monoclinic PdCuNaO<sub>4</sub> (P2/m, no. 10) / r2SCAN / formation energy -0.8 eV per atom